First-principles data

| Crystal | Symmetry | Theory | Calculated band gap [eV] |
|---|---|---|---|
| LiTlHgTe2 | No. 119 | HSEsol | 1.15 |
| K2NiF4-type barium orthostannate | - | DFT-HSE06 | 4.45 |
| LaMg3As3 | No. 148 | DFT-r2SCAN | 1.46 |
| RbReF5 | No. 123 | DFT-r2SCAN | 2.10 |